Q: What does r2SCAN+rVV10 give for CeS2Br2 (space group C2/m)?
A: The band-gap shift per unit pressure is 12.3 meV/GPa, the calculated dE_g/d ln V is -0.17 eV, the calculated aV (lowest direct gap) is -0.19 eV and the bulk modulus (K) is 13.7 GPa.

Q: What does DFT-r2SCAN give for Ag₄Mg₂Sc₃ (space group P-3m1)?
A: The electric field gradient Vzz at Mg is -0.42 ×10²¹ V/m², the Mg-site field-gradient asymmetry parameter is 0.00, the magnitude of CQ(Mg) is 2.03 MHz and the highest Mg NQR frequency is 0.610 MHz.